Compound; Space group; System; Functional; Remark; Result
CrRhPd6; P4/mmm; -1% isotropic strain within the (110) plane; PBEsol; doubtful; "electronic density of states near the Fermi level (within about 0.4 eV) 1.450 states/eV per atom; highest spin magnetic moment among all atomic sites 2.753 μB; strain energy Es 1.976 meV/atom; half-trace of the in-plane stress tensor (compression negative) -2.239 GPa"
Ni7AuSn8; P-3m1; -; WC; -; electronic density of states near the Fermi level (within about 0.4 eV) 0.484 states/eV per atom
Lu5TiZn6; Immm; in the Y5TiZn6 lattice; PBEsol; -; "electronic density of states near the Fermi level (within about 0.4 eV) 0.801 states/eV per atom; spin polarisation of the electronic states near the Fermi level 1.84 %; shear modulus (VRH average) 34.46 GPa; polycrystalline Young's modulus (Hill) 86.76 GPa; highest spin magnetic moment among all atomic sites 0.673 μB; νH 0.259"
PdCo7Ge4; P-3m1; -; HSE06; -; electronic density of states near the Fermi level (within about 0.4 eV) 0.480 states/eV per atom